Calculated properties

- HfTiMo2O10 in P-1, +2.4% uniaxial strain along [001]: r2SCAN+rVV10 atomic volume 14.6 Å3/atom
- NpZn3 in Pm-3m: GGA-PBEsol (remark: not the ground state) atomic volume 18.6 Å3/atom